Crystal, Space group, Case, Functional, Remark, Result
bare α-Al2O3(0001), -, "surface Al atom (bonded to 3 O, and to I of the adsorbate; 0.6 Å above the adsorbate-free surface's top heavy atom; one of 2 alike) beside reacted SiH2I2 (split into SiH (on O), H (on Al) and 2 × I (on Al)), coverage 0.73 per nm²", r2SCAN+rVV10, other products may be lower, shortest bond length Al-O 1.72 Å; longest bond length Al-O 1.86 Å; bond length Al-I (to the adsorbate) 2.50 Å
surface reaction NH₃(ads) + F(ads) → NH₂(ads) + HF(ads) on Mo(110), -, -, harmonic transition-state theory on r2SCAN+rVV10//rev-vdW-DF2, the same calculation in rev-vdW-DF2 missed its lab check on barriers, "log10 of the forward rate constant in s⁻¹ (200 °C, per site at unit coverages) 1.6; log10 of the forward rate constant in s⁻¹ (300 °C, per site at unit coverages) 3.4; log10 of the forward rate constant in s⁻¹ (400 °C, per site at unit coverages) 4.7; log10 of the backward rate constant in s⁻¹ (300 °C, per site at unit coverages) 10.8"
indium gallium zinc oxide (InGaZnO₄), "P2/m, No. 10", "Mn atom occupying a Ga lattice site, cation-ordered structure, lowest-energy configuration for each charge state", HSE06, the supercell may bias an open shell's anisotropy; not checked against measurements, "lowest principal value of the elastic dipole (positive if it expands the crystal) (charge -1, Fermi level at the valence band top) 3.1 eV; middle principal value of the elastic dipole (positive if it expands the crystal) (charge -1, Fermi level at the valence band top) 6.2 eV; highest principal value of the elastic dipole (positive if it expands the crystal) (charge -1, Fermi level at the valence band top) 9.7 eV"
t-phase HfO₂ (P42/nmc) with 6.25% Sc (cation-site basis) and 1.56% compensating O vacancies (O-site basis), -, "Hf₃₀Sc₂O₆₃ SQS supercell, one configuration, matched to the polar phase's (111) plane at -2% biaxial strain, own lowest-energy orientation", r2SCAN+rVV10, "not checked against measurements; the tetragonal cell is distorted, and is tetragonal only on average", calculated band gap (counting any defect levels) 4.66 eV
bare W(110) slab, -, "pentanenitrile adsorbed, 10 Pa gas pressure, 1.13 nm² cell", transition-state theory on r2SCAN+rVV10, -, "log10 of the equilibrium fractional coverage by the intact molecule, ignoring reactions (250 °C) 0.0"
gas-phase reaction TaF4(OEt) → TaF3(OEt) + F, -, -, ωB97M(2)//PBE0-D3(BJ), -, bond dissociation enthalpy at 298 K 583.0 kJ/mol
"amorphous mixed oxide of indium, gallium and zinc in the atomic proportions 5:1:6", -, "In atom (bonded to 6 O at 2.13 to 2.23 Å), quenched sample no. 2, free of defects", HSE06 on r2SCAN geometries, "such values missed their lab check, which had only other elements; a learned potential made the glass", quadrupole coupling C_Q of ¹¹⁵In -107 MHz
amorphous Ga₂O₃, -, "O atom (neighbours Ga at 1.81 Å (which has 3 O), Ga at 1.89 Å (4 O), Ga at 1.97 Å (6 O); 2.83 Å from the defect) at an O vacancy (charge 0; the missing O was bonded to 3 Ga; nearest metals Ga at 1.3 Å, Ga at 1.8 Å, Ga at 1.9 Å, Ga at 3.2 Å and Ga at 3.4 Å)", LAK on r2SCAN geometries, such values missed their lab check; a learned potential made the glass; includes a lasting rearrangement of the glass, quadrupole coupling C_Q of ¹⁷O 4.42 MHz; field-gradient asymmetry η 0.35
amorphous In-Ga-Zn oxide (In:Ga:Zn = 3:1:2), -, "15 O atoms (those within 4 Å of the defect) at an O vacancy holding two H (charge 0; as two H on metals; the missing O was bonded to 2 In and 1 Ga; nearest metals Ga at 1.8 Å, In at 2.1 Å, In at 2.4 Å, Ga at 3.4 Å and Zn at 3.5 Å)", r2SCAN, not checked against measurements; a learned potential made the glass, mean initial-state O 1s binding-energy shift (relative to the same atoms without the defect) -0.04 eV
"hydroxylated anatase TiO₂(001) surface bearing 4.7 terminal OH/nm², after 3.1 OH/nm² were substituted by Cl", -, surface unit cell of 1.28 nm², r2SCAN+rVV10, -, number of broken back bonds in the cell 0.0
a-Si₃N₄ with an areal density of 4.3 per nm² for NH₂ and 4.3 per nm² for NH, -, "reaction N-H* + Ru(tmm)(CO)3 → N-Ru(CO)3(tmm·H)* (Ru(tmm)(CO)3 = tricarbonyl(trimethylenemethane)ruthenium) at a full inhibitor layer of hexafluoroacetylacetone (enol) (bound by Hhfac + NH2* → C5HO2F6* + NH3; 1.7 per nm²), 10 Pa gas pressure, 1.16 nm² cell", transition-state theory on HSE06-D3(BJ)//r2SCAN+rVV10, "not checked against measurements; from a constrained structure, not a true saddle; its edge-sharing tetrahedra may be unusually reactive; one patch of a glass that a learned potential made; the slab has a lower form; with estimated vibrations", log10 of the rate constant of the reaction from the adsorbed state in s⁻¹ (250 °C) -15.0
unsupported 5-cation-layer HfO₂ (111) slab cleaved from the monoclinic P21/c phase, -, adsorbate density 3 H₂O/49 Å² on each face, LDA on r2SCAN+rVV10 geometries, the same calculation in r2SCAN+rVV10 missed its lab check, "surface energy (mean of both faces, relative to the crystal and free H2O at 0 K) -0.21 J/m²; energy change from the bare film (per H2O taken up, negative if favorable) -1.875 eV"
CH₂CHCH₂ adsorbed on Ir(111), -, 1.03 nm² surface supercell, RPBE//rev-vdW-DF2, lies above a mixture of thinner and denser layers in rev-vdW-DF2, "mean formation energy per adsorbate (5.8 per nm², against CH4(g) and H2(g)) 4.22 eV"
bare Ru(0001), -, "reaction HfCp(NMe2)3 → C11H22HfN3* + H* (by C-H scission; HfCp(NMe2)3 = (cyclopentadienyl)tris(dimethylamido)hafnium) at a full inhibitor layer of C6H6 (bound by C6H6 → C6H6*; 2.5 per nm²), 1.57 nm² cell", r2SCAN+rVV10, "the inhibitors move aside, over an unknown barrier", Bader charge of the reacting Ru atom at the transition state 0.06 e; Bader charge of the reacting C atom at the transition state 0.31 e; Bader charge of the reacting H atom at the transition state -0.13 e
ligand redistribution MoCl₅(g) + AlH(CH₃)₂(g) → MoHCl₄(g) + Al(CH₃)₂Cl(g), -, -, r2SCAN-D4//ωB97X-D3(BJ), not checked against measurements, reaction enthalpy at 298 K -105.9 kJ/mol
amorphous In-Ga-Zn oxide (In:Ga:Zn = 1:3:2), -, "O atom (neighbours Ga at 1.82 Å (which has 3 O), Zn at 2.01 Å (5 O), In at 2.18 Å (6 O), Zn at 2.47 Å (5 O); 2.62 Å from the defect) at an O vacancy holding two H (charge +1; as one H on metal and a hydroxyl; the missing O was bonded to 2 Ga and 2 Zn; nearest metals Zn at 1.7 Å, Ga at 1.9 Å, Ga at 2.3 Å, Zn at 2.5 Å and Ga at 3.4 Å)", HSE06 on r2SCAN geometries, a learned potential made the glass; it may ionize in a larger cell; this form is never the stable one in HSE06, net s spin on the atom (in its PAW sphere) 0.007 electrons; net p spin on the atom (in its PAW sphere) 0.046 electrons